DFT results

## Pt-Al-Sn compound PtAlSn [No. 216]
r2SCAN+rVV10 results
energy of formation: -0.7 eV per atom

## Ni2PdP [Cmcm]
r2SCAN results
energy of formation: -0.5 eV per atom

## copper indium sulfide CuIn2S4 [No. 227]
r2SCAN results
energy of formation: -0.6 eV per atom

## Cu-Be-Zn compound Cu4Be3Zn [No. 123]
r2SCAN results
energy of formation: -0.1 eV per atom

## magnesium titanium nitride MgTi2N3 [No. 12]
PBEsol results
energy of formation: -1.6 eV per atom

## Ni10Ge2SbO16 [No. 166]
r2SCAN results
energy of formation: -1.3 eV per atom

## WRuB6 [Imm2]
r2SCAN results
energy of formation: -0.3 eV per atom

## scandium magnesium boride Sc2MgB6 [No. 55]
r2SCAN results
energy of formation: -0.6 eV per atom

## barium rhenium osmium silicide BaReOs3Si4 [No. 1]
r2SCAN results
energy of formation: -0.3 eV per atom

## calcium tantalum nitride Ca6Ta7N14 [No. 176]
r2SCAN results
energy of formation: -1.3 eV per atom

## Ti-Nb-W-Zn compound Ti2Nb2W2Zn [No. 107]
LDA results
energy of formation: -0.1 eV per atom

## Mg2SiSe4 [No. 82]
r2SCAN+rVV10 results
energy of formation: -1.0 eV per atom

## CdGa4ON4 [No. 160]
r2SCANh results
energy of formation: -0.8 eV per atom

## Sr2La3Sb3O14 [No. 166], no spin
r2SCAN results
energy of formation: -2.7 eV per atom

## cadmium zinc telluride CdZnTe2 [No. 160]
HSE06 results
energy of formation: -0.6 eV per atom

## sodium lithium silicide NaLiSi2 [No. 15]
r2SCAN results
energy of formation: -0.1 eV per atom

## Li5SbO5 [No. 12]
PBE0 results
energy of formation: -1.9 eV per atom

## Ba3Be4Si4B4O21 [No. 4]
r2SCAN results
energy of formation: -3.0 eV per atom

## Sc3As2Te [P63/mmc]
r2SCAN results
energy of formation: -1.6 eV per atom

## Au-Be compound AuBe2 [No. 139]
PBEsol results
energy of formation: -0.1 eV per atom

## zinc silicon diarsenide [No. 160]
r2SCAN+rVV10 results
energy of formation: -0.2 eV per atom
experiment: ZnSiAs2 (I-42d): formation enthalpy -92.9 kJ/mol

## CdSi7P2 [I-4m2]
r2SCAN results
energy of formation: -0.1 eV per atom

## Ag2HgGeTe4 [No. 82]
r2SCAN+rVV10 results
energy of formation: -0.1 eV per atom

## Zr5ReOs4 [P4/m]
r2SCAN results
energy of formation: -0.6 eV per atom